Simulation summary

adsorbed layer of H atoms on Mo(111), slab area 1.2 × 10⁻¹⁴ cm² per cell | rev-vdW-DF2 | integral formation energy per adsorbate at 0.8 nm⁻², referred to gaseous H2 -0.56 eV | integral formation energy per adsorbate at 2.5 nm⁻², referred to gaseous H2 -0.59 eV | integral formation energy per adsorbate at 5.8 nm⁻², referred to gaseous H2 -0.60 eV | integral formation energy per adsorbate at 8.3 nm⁻², referred to gaseous H2 -0.57 eV | integral formation energy per adsorbate at 11.6 nm⁻², referred to gaseous H2 -0.54 eV | integral formation energy per adsorbate at 14.1 nm⁻², referred to gaseous H2 -0.51 eV
wurtzite aluminum nitride, substitutional tin impurity at the aluminum site, spin magnetic moments of 0 and 1 μB in charge states +1 and 0, respectively | HSE (remark: one charge is never the lowest (negative U); such energies were too low in their lab check) | vertical absorption energy for exciting an electron from the defect at charge 0 to the conduction band 2.07 eV | photon energy of vertical emission on hole capture at charge 0, if radiative 3.52 eV | E_abs for hole photoemission to the valence band from q = +1 (vertical) 5.55 eV
gas-phase dissociative electron attachment e⁻ + CoEt(CO)3 → Co(CO)3⁻ + C2H5 | PBE0-D3(BJ)//ωB97X-D3(BJ) (remark: not checked against measurements; the double hybrid and the other functionals disagree) | thermodynamic energy threshold E_thr at 0 K 0.12 eV
a free-standing (010) film of 6 cation layers cut from antipolar orthorhombic (Pbca) ZrO2, indexed on a 10.1 × 5.3 × 5.1 Å cell, at -3% biaxial strain, bare | r2SCAN+rVV10 (remark: not checked against measurements) | cation layer 1 effective coordination number (layers numbered from the surface, mean of top and bottom) 4.9 | cation layer 2 effective coordination number (layers numbered from the surface, mean of top and bottom) 6.4 | cation layer 3 effective coordination number (layers numbered from the surface, mean of top and bottom) 6.6
complexation equilibrium [Mg(H2O)6]²⁺ + C6H4O2²⁻ ⇌ [Mg(C6H4O2)(H2O)4] + 2 H2O in water, ligand, in any protonation state: catecholate | r2SCAN-D4/SMD//B3LYP-D4 with 12 explicit outer waters (remark: the same calculation in ωB97M-V/SMD missed its lab check; the method's mean absolute error on like measurements is 1.9 log units) | log10 K_assoc at T = 25 °C 9.7
PO(ads) → O(ads) + P(ads) on δ-Ni2Si(100) (Ni-terminated, cell axes b < a < c) | rev-vdW-DF2 | length of the breaking O-P bond in the transition state 2.17 angstrom | magnitude of the TS imaginary frequency with the slab atoms held fixed 140 cm⁻¹ | q_ads(TS), net Bader charge -1.21 e | ZPE correction to the forward barrier -0.01 eV
amorphous indium gallium zinc oxide with an atomic ratio of In:Ga:Zn = 2:1:1, O atom (neighbours In at 2.07 Å (which has 5 O), In at 2.12 Å (6 O), In at 2.15 Å (6 O)), quenched sample no. 1, free of defects, convolved with a 1 eV broadening function, energies calibrated on the observed peak of ZnO | r2SCAN with half a core hole (remark: not checked against measurements; a learned potential made the glass) | O K-edge absorption intensity at the top of peak 1 of 5 (as a cross section) 0.95 Mb | peak absorption cross section at the oxygen K edge (2nd peak out of 5) 0.70 Mb | absolute height of the 3rd of 5 oxygen K-edge absorption peaks 0.85 Mb | photoabsorption cross-section σ at O K-edge peak 4 of 5 0.57 Mb | photoabsorption cross-section σ at O K-edge peak 5 of 5 0.53 Mb
alpha-quartz GeO2 (P3121), C on O's site | HSE (remark: this charge state isn't settled) | nearest-neighbor C-Ge distance (charge state -2) 1.82 angstrom | off-center distance of the C dopant, charge state -2 0.28 angstrom